Formula; System; Method; Remark; Morse estimate of the anharmonic vibrational wave number [cm^-1]
α-cristobalite SiO2(101) surface with 4.9 single silanol groups per nm²; band of the O-H stretch of weakly hydrogen-bonded OH bonded to Si (one mode per cell) at the reacting site after the step O-H* + Mo(NMe2)4 → O-Mo(NMe2)3* + HNMe2, in-plane cell area of 1.6 nm²; r2SCAN+rVV10; "such values missed their lab check in r2SCAN+rVV10; the product may have lower forms; rough for a hydrogen-bonded group"; 3518